Calculated properties

Formula	Symmetry	Functional	Mean Bader charge on potassium atoms [e]	Mean Bader charge on barium atoms [e]	Mean Bader charge on plutonium atoms [e]	Mean Bader charge on oxygen atoms [e]
K2BaPu2O7	#139	r2SCAN+U	0.86	1.59	2.57	-1.21